Simulation summary

- In on P's site near the interface of Al2O3 on In-terminated InP(001), 4.7 Å into the InP from interface 2, the lower cation-terminated (001) face of InP against Al2O3, at a site bonded to 4 In: r2SCAN (remark: one site in one model; a metastable level in HSE06; the same calculation in HSE06 missed its lab check) +2/+1 CTL relative to the InP VBM 0.18 eV, +1/0 CTL relative to the InP VBM 0.30 eV
- an In vacancy near the interface of pseudomorphic In0.5Ga0.5As on InP(001), 2.2 Å into the In0.5Ga0.5As from interface 1, at a site bonded to 4 As: HSE06 (remark: one site in one model; one charge is only metastable; the defect moves or rebonds away from this site; this method missed its lab check) +2/+1 CTL relative to the InP VBM 0.06 eV, conduction band minimum of InP minus the (+2/+1) charge transition level 1.26 eV
- oxygen vacancy near the interface between HfO₂ and In-terminated InP(001), 2.1 Å into the amorphous HfO2 from interface 1, the upper cation-terminated (001) face of InP against HfO2, at a site bonded to 3 Hf: r2SCAN (remark: one site in one model; one charge is only metastable; includes a wider rearrangement of the stack; not converged with the cell's size; a lower structure may be missing; the same calculation in HSE06 missed its lab check) +2/+1 CTL relative to the InP VBM 3.44 eV